Computed values

crystal, space group, system, method, result
scandium aluminum oxide (Sc3AlO6), R3, -, GGA-PBE, lowest zone-centre optic mode frequency (negative when imaginary) 206.6 cm⁻¹; mean high-frequency relative permittivity 4.503; zero-frequency electronic refractive index (directional average) 2.122; birefringence (ne − no) -0.073
IrCuAl4, P4/mmm, -, GGA-PBEsol, ρ 6.068 g/cm³; avg. NN distance rNN 2.535 Å; unit-cell edge length a 4.289 Å; unit cell dimension c 5.411 Å; average distance from the Ir site to its 10 nearest neighbors 2.570 Å
tin platinum selenide (Sn3PtSe8), C2/m, -, HSE06@PBE, computed smallest direct gap 1.375 eV
Al2PAs, R3m, -1% biaxial strain in the (0001) plane, GGA-PBEsol, lowest zone-centre optic mode frequency (negative when imaginary) 84.15 cm⁻¹; mean high-frequency relative permittivity 8.868
B2 InLa, -, -, PET-OMat-S (machine-learned potential), aggregate compressional wave velocity VP 3.126 km s⁻¹; polycrystalline transverse sound velocity 1.476 km s⁻¹; Debye characteristic temperature from elastic data 157.2 K
BiSbTe3, R3m, -, PBE+D3(BJ), average volume per atom 32.6 Å^3/atom
copper zinc indium selenide (CuZn2InSe4), I-42m, -, LDA, computed smallest direct gap 0.228 eV
Ga4PAs3, Pc, +1% biaxial strain in the (010) plane, GGA-PBEsol, average volume per atom 22.3 Å^3/atom